Computed values

DFT (r2SCAN) gives GaAu4Ag2 (Cmmm) an average imaginary part of the interband relative permittivity (800–2500 nm) of 49.

DFT (r2SCAN) predicts that Cr4InGaN2 (P-6m2) has an average atomic basin volume of chromium from Bader analysis of 10.4 Å^3, an average atomic basin volume of indium from Bader analysis of 20.3 Å^3, an average atomic basin volume of gallium from Bader analysis of 17.7 Å^3 and an average atomic basin volume of nitrogen from Bader analysis of 10.2 Å^3.

DFT (r2SCAN) predicts that Zr2AgC (R-3m) has a volume per atom of 17.4 Å3/atom.

r2SCAN+rVV10 predicts that VLiK2Se4 (Fddd) has an energy above the ground-state hull of 0.0 meV per atom, an E_coh of 3.62 eV per atom and a crystal density of 3.36 g/cm3.

r2SCAN+rVV10 gives ScCuLa2Te5 (Cmc2_1) an electron effective mass m* of 0.58 m₀.

DFT (r2SCAN) gives Ti4TaMo (C2/m) a d ln μ/d ln V of the magnetic moment μ of 19.3 and a bulk modulus −V(∂P/∂V) of 141 GPa.

DFT (r2SCAN) predicts that ZrBaLi2S4 (I-42m) has an effective mass of electrons in the (001) plane of 1.2 m₀ and an electron effective mass along [001] of 0.91 m₀.

DFT (r2SCAN) predicts that Sc2CoAuGa4 (Amm2) has an Im ε_inter at ħω = 0.5 eV of 42, an Im ε_inter at ħω = 0.75 eV of 26, an Im ε_inter at ħω = 1 eV of 27, an Im ε_inter at ħω = 1.25 eV of 27, an Im ε_inter at ħω = 1.5 eV of 26 and an Im ε_inter at ħω = 2 eV of 22.

DFT (r2SCAN) predicts that Ir2CaP (I4_1/amd) has a real part of the dielectric constant at a wavelength of 633 nm of 5.2 and an imaginary part of the dielectric function at 633 nm of 25.

DFT (r2SCAN) gives ScMgCa2S4 (P2/m) a number of electrons in occupied 3d states per Sc atom of 1.8, a number of electrons in occupied 3p states per S atom of 5.3 and a centre of gravity of the occupied S 3p states with respect to the Fermi energy of -4.97 eV.

DFT (r2SCAN) gives Gd2Co12P7 (P-6) a centre of gravity of the occupied P 3p states with respect to the Fermi energy of -5.42 eV.

hybrid DFT (HSE06) gives NbTl3Br2F6 (P-3m1) a calculated band gap of 2.57 eV.

DFT (r2SCAN) predicts that ScMgPtAg (F-43m) has an average atomic basin volume of scandium from Bader analysis of 10.6 Å^3, an average atomic basin volume of magnesium from Bader analysis of 5.8 Å^3, an average atomic basin volume of platinum from Bader analysis of 30.6 Å^3 and an average atomic basin volume of silver from Bader analysis of 23.4 Å^3.

DFT (r2SCAN) gives Au6CuPd2 (C2/m) a distance between nearest gold atoms of 2.75 Å, a distance between the nearest copper and gold atoms of 2.77 Å and a distance between the nearest palladium and gold atoms of 2.77 Å.

DFT (r2SCAN) predicts that SnAg4P10 (R3m) has a shear modulus of elasticity of 37.2 GPa, an E-modulus of 94.3 GPa, a Poisson's ratio of 0.27, a crystal density of 4.71 g/cm3, a bulk modulus −V(∂P/∂V) of 67.1 GPa and an A_U of 0.89.

DFT (r2SCAN) predicts that Pd12Au3Ga (P4/mmm) has a net magnetic moment μ of 0.04 μ_B/atom.

DFT (r2SCAN) gives Ga4Pt3La (P4/mmm) an Im ε_inter at ħω = 3 eV of 13 and an Im ε_inter at ħω = 5 eV of 6.6.

r2SCAN+rVV10 predicts that MgSrSbBr (R-3m) has an effective mass of electrons in the (001) plane of 0.27 m₀ and an electron effective mass along [001] of 0.92 m₀.

r2SCAN+rVV10 gives orthorhombic WTe2 an elastic tensor component C11 of 133 GPa, an elastic tensor component C12 of 42.3 GPa, an elastic tensor component C13 of 18.0 GPa, an elastic tensor component C22 of 174 GPa, an elastic tensor component C23 of 14.5 GPa and an elastic tensor component C33 of 33.7 GPa.

r2SCAN+rVV10 predicts that C6H4CdN2O4S3 (P2_12_12_1) has a zz component of the Cd electric-field-gradient tensor in its principal axis system of 6.84 ×10²¹ V/m² and an asymmetry parameter of the electric field gradient at Cd of 0.59.

r2SCAN+rVV10 predicts that C8H14ClNO (P21) has a number of electrons in occupied 2p states per C atom of 2.9, a centroid of the occupied C 2p PDOS (E_VBM = 0) of -4.36 eV, a number of electrons in occupied 1s states per H atom of 0.6, a centroid of the occupied H 1s PDOS (E_VBM = 0) of -5.65 eV, a number of electrons in occupied 2p states per O atom of 5.0 and a centroid of the occupied O 2p PDOS (E_VBM = 0) of -4.29 eV.

r2SCAN+rVV10 predicts that InYPb2S5 (Cmc2_1) has an energy above the ground-state hull of 20 meV per atom, an E_coh of 4.35 eV per atom, a crystal density of 5.88 g/cm3 and an energy of formation including the spin-orbit interaction of -1.121 eV per atom.

DFT (r2SCAN) gives Ga3Rh4Y2Ge (P-4m2) a volume-normalized absorption cross section of a small nanosphere in water (400–700 nm) of 21 μm²/μm³ and a volume-normalized absorption cross section of a small nanosphere in water (700–1350 nm) of 5.4 μm²/μm³.

r2SCAN+U+rVV10 gives VRhTlCl6 (P312) a volume per atom of 26.4 Å3/atom.